At the r2SCAN + spin-orbit coupling level, beta-sodium bisulfate shows a spin-splitting energy ΔE (VB) of 0.00 meV, an α (VB spin splitting) of 0.00 eV Å, a spin-splitting energy ΔE (CB) of 0.00 meV and a spin-splitting strength α in the conduction band of 0.00 eV Å.
At the r2SCAN + spin-orbit coupling level, K2U2MoO10 in P21/c shows a spin-splitting energy ΔE (VB) of 0.00 meV, an α (VB spin splitting) of 0.00 eV Å, a spin-splitting energy ΔE (CB) of 0.00 meV and a spin-splitting strength α in the conduction band of 0.00 eV Å.
At the r2SCAN + spin-orbit coupling level, NbCuLi2S4 in Pmn21 shows a spin-splitting energy ΔE (VB) of 50 meV and a spin-splitting energy ΔE (CB) of 2 meV.
According to r2SCAN + spin-orbit coupling, C8H8OS2 in P-1 has a spin-splitting energy ΔE (VB) of 0.00 meV, an α (VB spin splitting) of 0.00 eV Å, a spin-splitting energy ΔE (CB) of 0.00 meV and a spin-splitting strength α in the conduction band of 0.00 eV Å.
According to r2SCAN + spin-orbit coupling, SrGe2As2 in P42mc has a spin-splitting energy ΔE (VB) of 0.00 meV and a spin-splitting energy ΔE (CB) of 11 meV.
According to r2SCAN + spin-orbit coupling, HfSc2MgN4 in P2/m has a spin-splitting energy ΔE (VB) of 0.00 meV, an α (VB spin splitting) of 0.00 eV Å, a spin-splitting energy ΔE (CB) of 0.00 meV and a spin-splitting strength α in the conduction band of 0.00 eV Å.
According to r2SCAN + spin-orbit coupling, thallium selenate in P212121 has a spin-splitting energy ΔE (VB) of 1 meV and a spin-splitting energy ΔE (CB) of 20 meV.
At the r2SCAN + spin-orbit coupling level, Ga3KRb2F12 in R-3m shows a spin-splitting energy ΔE (VB) of 0.00 meV, an α (VB spin splitting) of 0.00 eV Å, a spin-splitting energy ΔE (CB) of 0.00 meV and a spin-splitting strength α in the conduction band of 0.00 eV Å.